Calculated properties

crystal	case	theory	remark	initial-state ΔBE(O 1s) vs. the O mean in the defect-free film [eV]	O 1s binding energy shift without final-state effects, relative to the same atom in the absence of the defect [eV]
non-crystalline In-Ga oxide of metal composition In:Ga = 1:2	O atom (bonded to 3 Ga; 2.77 Å from the defect) at an O vacancy (charge 0; the missing O was bonded to 3 Ga; nearest metals Ga at 1.4 Å, Ga at 1.6 Å, Ga at 2.3 Å, In at 3.2 Å and In at 3.7 Å)	r2SCAN	not checked against measurements; a learned potential made the glass; includes a lasting rearrangement of the glass; with the core hole its sign may differ	0.65	0.45
non-crystalline Ga-Zn oxide of metal composition Ga:Zn = 2:1	O atom (bonded to 3 Ga; to 2 Ga and 1 Zn without the defect; 3.98 Å from the defect) at an O vacancy (charge 0; the missing O was bonded to 2 Ga and 1 Zn; nearest metals Ga at 1.4 Å, Ga at 1.6 Å, Zn at 2.4 Å, Ga at 3.1 Å and Ga at 3.3 Å)	r2SCAN	not checked against measurements; a learned potential made the glass; with the core hole its sign may differ	0.45	-0.43
a-InGaZnO (In:Ga:Zn = 2:3:1)	O atom (bonded to 2 In and 2 Ga; 2.60 Å from the defect) at an O vacancy with one H 5.5 Å away (charge +1; as H on metal; the missing O was bonded to 1 In and 2 Ga; the metals nearest to the vacant site are Ga at 1.8 Å, Ga at 2.1 Å, In at 2.3 Å, Ga at 2.8 Å and Ga at 3.3 Å)	r2SCAN	not checked against measurements; a learned potential made the glass; without the cell's charged background, about 0.2 eV higher per unit of positive charge; with the core hole its sign may differ	0.74	-0.02
non-crystalline Ga-Zn oxide of metal composition Ga:Zn = 1:5	O atom (bonded to 1 Ga and 3 Zn; 3.15 Å from the defect) at interstitial H (charge +1; as a hydroxyl; nearest metals Zn at 2.3 Å, Zn at 2.4 Å, Zn at 2.4 Å, Ga at 2.6 Å and Zn at 3.1 Å)	r2SCAN	not checked against measurements; a learned potential made the glass; includes a lasting rearrangement of the glass; without the cell's charged background, about 0.2 eV higher per unit of positive charge; with the core hole its sign may differ	-0.08	0.03
a-InGaZnO (In:Ga:Zn = 1:4:1)	O atom (bonded to 1 In and 2 Ga; 3.74 Å from the defect) at an O vacancy (charge +2; the missing O was bonded to 3 Ga; nearest metals Ga at 2.4 Å, Ga at 2.7 Å, Ga at 2.9 Å, Ga at 3.3 Å and Ga at 3.5 Å)	r2SCAN	not checked against measurements; a learned potential made the glass; without the cell's charged background, about 0.2 eV higher per unit of positive charge; with the core hole its sign may differ	0.53	0.05
non-crystalline In-Ga oxide of metal composition In:Ga = 2:1	O atom (bonded to 3 In and 1 Ga; 2.89 Å from the defect) at an O vacancy (charge 0; the missing O was bonded to 2 In and 1 Ga; nearest metals Ga at 1.6 Å, In at 1.9 Å, In at 2.6 Å, Ga at 3.1 Å and In at 3.6 Å)	r2SCAN	not checked against measurements; a learned potential made the glass; with the core hole its sign may differ	0.47	0.00
non-crystalline Ga-Zn oxide of metal composition Ga:Zn = 1:1	O atom (bonded to 1 Ga and 2 Zn; to 1 Ga and 3 Zn without the defect; 3.14 Å from the defect) at an O vacancy (charge 0; the missing O was bonded to 1 Ga and 3 Zn; nearest metals Zn at 1.4 Å, Zn at 1.8 Å, Zn at 2.1 Å, Ga at 2.2 Å and Ga at 3.5 Å)	r2SCAN	not checked against measurements; a learned potential made the glass; with the core hole its sign may differ	-0.21	-0.44
amorphous In-Ga-Zn oxide (In:Ga:Zn = 3:1:1)	O atom (bonded to 3 In; 2.08 Å from the defect) at an O vacancy holding two H (charge +2; as one H on metal and a hydroxyl; the missing O was bonded to 1 In and 2 Ga; nearest metals Ga at 1.9 Å, Ga at 2.2 Å, In at 2.8 Å, In at 3.4 Å and In at 3.5 Å)	r2SCAN	not checked against measurements; a learned potential made the glass; without the cell's charged background, about 0.2 eV higher per unit of positive charge; with the core hole its sign may differ	-0.30	0.37
non-crystalline In-Ga oxide of metal composition In:Ga = 1:5	O atom (bonded to 3 Ga; 3.73 Å from the defect) at an O vacancy with one H 2.2 Å away (charge -1; as H on metal; the missing O was bonded to 3 Ga; the metals nearest to the vacant site are Ga at 1.5 Å, Ga at 1.6 Å, Ga at 2.2 Å, In at 3.2 Å and Ga at 3.4 Å)	r2SCAN	not checked against measurements; a learned potential made the glass; metals trap two of the electrons, and in HSE06 such forms are almost never as stable as charge +1; without the cell's charged background, about 0.2 eV higher per unit of positive charge; with the core hole its sign may differ	-0.71	-0.15
a-InGaZnO (In:Ga:Zn = 3:1:2)	O atom (bonded to 2 In, 1 Ga and 1 Zn; 2.67 Å from the defect) at interstitial H (charge -1; as H on metal; nearest metals In at 1.8 Å, Zn at 2.0 Å, Ga at 2.7 Å, In at 2.8 Å and Zn at 2.9 Å)	r2SCAN	not checked against measurements; a learned potential made the glass; usually not the lowest form at this charge; includes a lasting rearrangement of the glass; without the cell's charged background, about 0.2 eV higher per unit of positive charge; with the core hole its sign may differ	0.41	0.22
non-crystalline In-Zn oxide of metal composition In:Zn = 1:1	O atom (bonded to 4 Zn; 2.55 Å from the defect) at an O vacancy with one H 2.3 Å away (charge -1; as H on metal; the missing O was bonded to 1 In and 3 Zn; the metals nearest to the vacant site are In at 1.5 Å, Zn at 1.7 Å, Zn at 1.9 Å, Zn at 2.4 Å and Zn at 3.4 Å)	r2SCAN	not checked against measurements; a learned potential made the glass; it may ionize in a larger cell; metals trap two of the electrons, and in HSE06 such forms are almost never as stable as charge +1; without the cell's charged background, about 0.2 eV higher per unit of positive charge; with the core hole its sign may differ	0.14	-0.18
amorphous Ga-Zn oxide (Ga:Zn = 5:1)	O atom (bonded to 3 Ga; 3.07 Å from the defect) at an O vacancy (charge 0; the missing O was bonded to 3 Ga; nearest metals Ga at 1.5 Å, Ga at 1.6 Å, Ga at 2.2 Å, Ga at 3.1 Å and Zn at 3.5 Å)	r2SCAN	not checked against measurements; a learned potential made the glass; with the core hole its sign may differ	-0.52	-0.35
a-InGaZnO (In:Ga:Zn = 10:1:1)	O atom (bonded to 3 In and 1 Zn; 3.74 Å from the defect) at an O vacancy holding two H (charge 0; as two H on metals; the missing O was bonded to 2 In and 1 Ga; nearest metals In at 1.8 Å, In at 2.1 Å, Ga at 2.9 Å, In at 3.2 Å and In at 3.5 Å)	r2SCAN	not checked against measurements; a learned potential made the glass; with the core hole its sign may differ	0.18	-0.02
non-crystalline In-Zn oxide of metal composition In:Zn = 1:2	O atom (bonded to 3 In and 1 Zn; 3.06 Å from the defect) at an O vacancy holding two H (charge +2; as one H on metal and a hydroxyl; the missing O was bonded to 2 In and 2 Zn; nearest metals In at 2.1 Å, Zn at 2.1 Å, Zn at 2.4 Å, In at 2.8 Å and Zn at 3.0 Å)	r2SCAN	not checked against measurements; a learned potential made the glass; without the cell's charged background, about 0.2 eV higher per unit of positive charge; with the core hole its sign may differ	0.09	0.28
a-InGaZnO (In:Ga:Zn = 1:3:2)	O atom (bonded to 1 In, 1 Ga and 1 Zn; 1.61 Å from the defect) at interstitial H (charge -1; as a hydroxyl; nearest metals Ga at 2.5 Å, Zn at 2.5 Å, Zn at 2.6 Å, Ga at 2.7 Å and In at 2.9 Å)	r2SCAN	not checked against measurements; a learned potential made the glass; metals trap two of the electrons, and in HSE06 such forms are almost never as stable as charge +1; includes a lasting rearrangement of the glass; without the cell's charged background, about 0.2 eV higher per unit of positive charge; with the core hole its sign may differ	-0.09	0.44
amorphous In-Ga-Zn oxide (In:Ga:Zn = 3:2:1)	O atom (bonded to 1 In, 1 Ga and 1 Zn; 3.19 Å from the defect) at an O vacancy holding one H (charge -1; as H on metal; the missing O was bonded to 2 In and 2 Ga; nearest metals Ga at 1.6 Å, Ga at 1.7 Å, In at 2.5 Å, In at 2.9 Å and In at 3.5 Å)	r2SCAN	not checked against measurements; a learned potential made the glass; metals trap two of the electrons, and in HSE06 such forms are almost never as stable as charge +1; includes a lasting rearrangement of the glass; without the cell's charged background, about 0.2 eV higher per unit of positive charge; with the core hole its sign may differ	-0.51	-0.30
a-InGaZnO (In:Ga:Zn = 2:1:2)	O atom (bonded to 1 In and 3 Zn; 3.00 Å from the defect) at an O vacancy holding one H (charge -1; as H on metal; the missing O was bonded to 2 In and 2 Zn; nearest metals In at 2.0 Å, Zn at 2.0 Å, In at 2.1 Å, Zn at 2.3 Å and Ga at 3.4 Å)	r2SCAN	not checked against measurements; a learned potential made the glass; it may ionize in a larger cell; metals trap two of the electrons, and in HSE06 such forms are almost never as stable as charge +1; without the cell's charged background, about 0.2 eV higher per unit of positive charge; with the core hole its sign may differ	-0.12	0.01
a-InGaZnO (In:Ga:Zn = 4:2:3)	O atom (neighbours In at 2.08 Å (which has 5 O), Zn at 2.17 Å (4 O), In at 2.17 Å (5 O), In at 2.23 Å (6 O); 2.51 Å from the defect) at an O vacancy (charge 0; the missing O was bonded to 1 In, 1 Ga and 2 Zn; nearest metals Ga at 1.5 Å, Zn at 1.7 Å, Zn at 2.1 Å, In at 2.4 Å and Zn at 3.4 Å)	r2SCAN	not checked against measurements; a learned potential made the glass; with the core hole its sign may differ	0.38	0.35
a-InGaZnO (In:Ga:Zn = 1:2:1)	O atom (bonded to 2 Ga and 1 Zn; 2.73 Å from the defect) at an O vacancy holding one H (charge -1; as H on metal; the missing O was bonded to 1 In, 1 Ga and 1 Zn; nearest metals Ga at 1.6 Å, Zn at 1.7 Å, In at 2.5 Å, Zn at 3.2 Å and Ga at 3.2 Å)	r2SCAN	not checked against measurements; a learned potential made the glass; metals trap two of the electrons, and in HSE06 such forms are almost never as stable as charge +1; without the cell's charged background, about 0.2 eV higher per unit of positive charge; with the core hole its sign may differ	-0.43	-0.33
a-InGaZnO (In:Ga:Zn = 2:1:3)	O atom (bonded to 2 In and 2 Zn; 3.04 Å from the defect) at an O vacancy (charge +2; the missing O was bonded to 1 Ga and 3 Zn; nearest metals Zn at 2.2 Å, Ga at 2.2 Å, Zn at 2.2 Å, Zn at 2.6 Å and Ga at 3.2 Å)	r2SCAN	not checked against measurements; a learned potential made the glass; includes a lasting rearrangement of the glass; without the cell's charged background, about 0.2 eV higher per unit of positive charge; with the core hole its sign may differ	0.15	0.34
non-crystalline In-Ga oxide of metal composition In:Ga = 3:1	O atom (bonded to 3 In and 1 Ga; 3.56 Å from the defect) at an O vacancy holding two H (charge +2; as one H on metal and a hydroxyl; the missing O was bonded to 3 In and 1 Ga; nearest metals Ga at 2.0 Å, In at 2.1 Å, In at 2.2 Å, In at 2.4 Å and In at 3.6 Å)	r2SCAN	not checked against measurements; a learned potential made the glass; without the cell's charged background, about 0.2 eV higher per unit of positive charge; with the core hole its sign may differ	0.23	0.08
non-crystalline In-Zn oxide of metal composition In:Zn = 2:1	O atom (bonded to 3 In and 1 Zn; 3.27 Å from the defect) at interstitial H (charge -1; as H on metal; nearest metals Zn at 1.6 Å, Zn at 2.2 Å, Zn at 2.7 Å, In at 2.8 Å and Zn at 3.0 Å)	r2SCAN	not checked against measurements; a learned potential made the glass; usually not the lowest form at this charge; includes a lasting rearrangement of the glass; without the cell's charged background, about 0.2 eV higher per unit of positive charge; with the core hole its sign may differ	0.04	0.08
amorphous In$_2$O$_3$ (a-In$_2$O$_3$)	O atom (bonded to 4 In; 3.62 Å from the defect) at interstitial H (charge -1; as H on metal; nearest metals In at 1.9 Å, In at 2.1 Å, In at 2.9 Å, In at 3.3 Å and In at 3.4 Å)	r2SCAN	not checked against measurements; a learned potential made the glass; usually not the lowest form at this charge; without the cell's charged background, about 0.2 eV higher per unit of positive charge; with the core hole its sign may differ	-0.62	0.06
a-InGaZnO (In:Ga:Zn = 5:1:6)	O atom (bonded to 3 In and 1 Zn; 2.58 Å from the defect) at an O vacancy with one H 2.5 Å away (charge -1; as H on metal; the missing O was bonded to 3 In; the metals nearest to the vacant site are In at 1.9 Å, In at 2.2 Å, In at 2.4 Å, In at 2.5 Å and Ga at 3.6 Å)	r2SCAN	not checked against measurements; a learned potential made the glass; it may ionize in a larger cell; metals trap two of the electrons, and in HSE06 such forms are almost never as stable as charge +1; includes a lasting rearrangement of the glass; without the cell's charged background, about 0.2 eV higher per unit of positive charge; with the core hole its sign may differ	0.43	0.06
a-InGaZnO (In:Ga:Zn = 1:1:2)	O atom (bonded to 2 In and 2 Zn; 3.35 Å from the defect) at interstitial H (charge +1; as a hydroxyl; nearest metals Zn at 2.4 Å, Zn at 2.6 Å, Ga at 2.6 Å, In at 2.8 Å and Ga at 2.8 Å)	r2SCAN	not checked against measurements; a learned potential made the glass; without the cell's charged background, about 0.2 eV higher per unit of positive charge; with the core hole its sign may differ	-0.04	0.26
amorphous In-Ga-Zn oxide (In:Ga:Zn = 1:3:6)	O atom (bonded to 1 In and 2 Zn; 3.82 Å from the defect) at an O vacancy (charge 0; the missing O was bonded to 4 Zn; nearest metals Zn at 1.6 Å, Zn at 1.8 Å, Zn at 1.8 Å, Zn at 2.9 Å and Zn at 3.1 Å)	r2SCAN	not checked against measurements; a learned potential made the glass; with the core hole its sign may differ	-0.39	-0.02
non-crystalline In-Zn oxide of metal composition In:Zn = 1:5	O atom (bonded to 4 Zn; 3.56 Å from the defect) at an O vacancy (charge 0; the missing O was bonded to 1 In and 3 Zn; nearest metals Zn at 1.5 Å, Zn at 2.0 Å, Zn at 2.4 Å, In at 2.5 Å and Zn at 3.1 Å)	r2SCAN	not checked against measurements; a learned potential made the glass; with the core hole its sign may differ	0.10	0.07
amorphous InGaZnO4 of low density (4.75 g/cm³)	O atom (neighbours Zn at 1.96 Å (which has 4 O), In at 2.28 Å (5 O), In at 2.30 Å (6 O), In at 2.31 Å (3 O); 3.04 Å from the defect) at an O vacancy with one H 3.0 Å away (charge -1; as H on metal; the missing O was bonded to 2 In and 1 Zn; the metals nearest to the vacant site are In at 1.4 Å, In at 2.4 Å, Zn at 2.6 Å, Ga at 3.1 Å and In at 3.7 Å)	r2SCAN	not checked against measurements; a learned potential made the glass; metals trap two of the electrons, and in HSE06 such forms are almost never as stable as charge +1; without the cell's charged background, about 0.2 eV higher per unit of positive charge; with the core hole its sign may differ	-0.23	-0.54
non-crystalline Ga-Zn oxide of metal composition Ga:Zn = 1:2	O atom (bonded to 2 Ga and 1 Zn; 3.23 Å from the defect) at interstitial H (charge +1; as a hydroxyl; nearest metals Ga at 2.3 Å, Zn at 2.4 Å, Ga at 2.4 Å, Ga at 2.6 Å and Zn at 2.7 Å)	r2SCAN	not checked against measurements; a learned potential made the glass; without the cell's charged background, about 0.2 eV higher per unit of positive charge; with the core hole its sign may differ	0.40	0.18
non-crystalline In-Ga oxide of metal composition In:Ga = 1:1	O atom (bonded to 2 In and 1 Ga; 3.92 Å from the defect) at an O vacancy (charge +2; the missing O was bonded to 1 In and 2 Ga; nearest metals Ga at 1.9 Å, Ga at 2.1 Å, In at 2.4 Å, In at 3.4 Å and In at 3.6 Å)	r2SCAN	not checked against measurements; a learned potential made the glass; without the cell's charged background, about 0.2 eV higher per unit of positive charge; with the core hole its sign may differ	0.41	0.06